- trigonal CaMg<sub>2</sub>Bi<sub>2</sub> (P-3m1): r2SCAN density 5.60 g/cm³, E<sub>compound</sub> − E<sub>competing</sub> phases -92 meV atom⁻¹, crystal binding energy relative to isolated atoms 2.72 eV per atom; vs experimental value: density 5.8 g/cm³ (Al2CaSi2 type, direct density measurement)
- orthorhombic NdBN (Cmcm): r2SCAN density 6.98 g/cm³, E<sub>compound</sub> − E<sub>competing</sub> phases 51 meV atom⁻¹, N(E<sub>F</sub>) 0.25 per eV per atom
- trigonal Bi<sub>2</sub>In<sub>2</sub>Te<sub>5</sub> (P-3m1): r2SCAN+rVV10 density 7.25 g/cm³, E<sub>compound</sub> − E<sub>competing</sub> phases 75 meV atom⁻¹, crystal binding energy relative to isolated atoms 2.79 eV per atom, N(E<sub>F</sub>) 0.46 per eV per atom
- tetragonal MgZr<sub>4</sub>N<sub>5</sub> (I4/m): PBEsol density 6.61 g/cm³, E<sub>compound</sub> − E<sub>competing</sub> phases 8 meV atom⁻¹, N(E<sub>F</sub>) 0.21 per eV per atom